* CaTi2O4-type iron chromite, neutral vacant chromium site (VCr), 42-atom cell: optB88-vdW (remark: doubtful: the moment doesn't fit the electron count, so bands are partly filled on this k-mesh) net μ_spin per cell 3.171 μ_B, max. atomic spin moment ms 3.743 μ_B
* Ga2Te5 (digallium pentatelluride) in I4/m, copper dopant on a tellurium site (CuTe) (4-fold site), 1 in 20: r2SCAN+rVV10 net μ_spin per cell 1 μ_B, max. atomic spin moment ms 0.239 μ_B
* ordered Sn0.4375Si0.5625 in Cm, neutral vacant tin site (VSn) (site 5 of 7), 48-atom cell: r2SCAN+rVV10 (remark: doubtful: the moment doesn't fit the electron count, so bands are partly filled on this k-mesh) net μ_spin per cell 0.668 μ_B, max. atomic spin moment ms 0.113 μ_B
* LaTa3O9 in Pnma, neutral antisite tantalum on the lanthanum sublattice (TaLa), 52-atom cell: PBEsol+SOC (remark: doubtful: the moment doesn't fit the electron count, so bands are partly filled on this k-mesh) net μ_spin per cell 1.017 μ_B, max. atomic spin moment ms 0.633 μ_B, maximum absolute local orbital moment 0.327 μ_B